Simulation summary

According to PBE+D3, O on the F site (OF) in H4NF Ih (25% O) has a total spin magnetic moment of the cell of 1 μB and a maximum local spin moment of 0.452 μB.
At the PBE level, a neutral Sn-on-Si antisite defect (SnSi) in Sn3SiGe4 [Cm] (32-atom cell) shows a calculated energy gap between occupied and unoccupied states of 0.000 eV.